First-principles data

Formula & Space group & System & Method & Remark & Average nearest-neighbor distance [Å] & Slab thickness d between the centres of the outermost atoms [Å] & Minimum nearest-neighbour distance [Å] \\
\hline
Cr5Ir & P4/mmm & (110) surface, 4.0 Å film & GGA-PBEsol & doubtful & 2.376 & 1.996 & 2.346 \\